First-principles data

Compound  Case  Theory  Remark  min. Mo-Mo bond distance [Å]  Upper end of the Mo–Mo bond-length range [Å]  Mo(surface)-S(adsorbate) bond distance [Å]
pristine molybdenum (110) substrate  surface Mo atom (bonded to 10 Mo, and to S of the adsorbate; 0.1 Å above the adsorbate-free surface's top heavy atom) beside reacted MeSO3H (split into CH3OS (on Mo), O (on Mo) and OH (on Mo)), at a coverage of 0.89/nm²  r²SCAN+rVV10  other products may be lower  2.66  3.18  2.37